| crystal | symmetry | theory | remark | result |
|---|---|---|---|---|
| GaBP2 | P3m1, #156 | r²SCAN | - | hole effective mass mh* harmonically averaged over directions 0.319 mₑ |
| Sn3PbS3Se | Cm | r²SCAN | doubtful: the gap is so narrow that the bands may be inverted | hole effective mass mh* harmonically averaged over directions 0.154 mₑ |
| SrPb4Se4S | Immm, #71 | r²SCAN | - | hole effective mass mh* harmonically averaged over directions 0.200 mₑ; highest phonon frequency at q = 0 for the cell used in the calculation 188.9 1/cm; excess enthalpy over a mechanical mixture of Immm SrPb4Se5 and Immm SrPb4S5 2.068 meV atom⁻¹ |
| Cs3KAg2As2 | Pm | r²SCAN | - | hole effective mass mh* harmonically averaged over directions 1.803 mₑ; highest phonon frequency at q = 0 for the cell used in the calculation 215.7 1/cm; excess enthalpy over a mechanical mixture of Cmcm Cs2AgAs and Cmcm K2AgAs 13.43 meV atom⁻¹ |
| YGaV2O8 | I-4, #82 | AM05 | - | hole effective mass mh* harmonically averaged over directions 1.771 mₑ |
| AgCuZnGeS4 | I-4, #82 | r²SCAN | - | hole effective mass mh* harmonically averaged over directions 0.380 mₑ |
| Cd6S2Te3Se | P1, #1 | GGA-PBEsol | - | hole effective mass mh* harmonically averaged over directions 0.166 mₑ; modulus of rigidity (Hill average) 15.33 GPa; Hill-averaged Young's modulus 41.60 GPa; νH 0.357; longitudinal sound speed in the polycrystalline material 3.512 km s⁻¹ |
| SrCa2MgO4 | Cmmm | LDA | - | hole effective mass mh* harmonically averaged over directions 0.832 mₑ |